compound, space group, system, theory, remark, result
Ba2CuO2F, "R-3m, rhombohedral", -, SevenNet-l3i5 (machine-learned potential), -, lowest optical phonon at the zone centre (negative if imaginary) 40.51 cm⁻¹
Ba6ZrSe5O3, "Fmm2, orthorhombic", -, DFT (PBEsol), -, lowest optical phonon at the zone centre (negative if imaginary) -73.30 cm⁻¹; mean electronic relative permittivity 5.379; long-wavelength refractive index (mean over directions) 2.319
inverse Heusler Mn2FeAl, "F-43m, cubic", on the lattice of Mn2FeGa, MACE-MPA-0 (machine-learned potential), -, lowest optical phonon at the zone centre (negative if imaginary) 168.3 cm⁻¹
LaGd2In, P4/mmm, -, MACE-MPA-0 (machine-learned potential), not the ground state, lowest optical phonon at the zone centre (negative if imaginary) 64.11 cm⁻¹
CoPdNi2, "R3m, rhombohedral", +2.4% biaxial strain in the (0001) plane, r2SCAN meta-GGA, -, lowest optical phonon at the zone centre (negative if imaginary) 76.00 cm⁻¹
SrAl2Te4, "P4/nbm, tetragonal", -2% biaxial strain in the (110) plane, r2SCAN meta-GGA, -, lowest optical phonon at the zone centre (negative if imaginary) 41.75 cm⁻¹; mean electronic relative permittivity 6.532; long-wavelength refractive index (mean over directions) 2.556
Ca2LaNbO6, "C2/m, monoclinic", -, r2SCAN meta-GGA, -, lowest optical phonon at the zone centre (negative if imaginary) -56.22 cm⁻¹; mean electronic relative permittivity 4.324; long-wavelength refractive index (mean over directions) 2.079
Cu3Au-type VPt3, -, -1% uniaxial strain along [111], MEAM (force field), -, lowest optical phonon at the zone centre (negative if imaginary) 126.1 cm⁻¹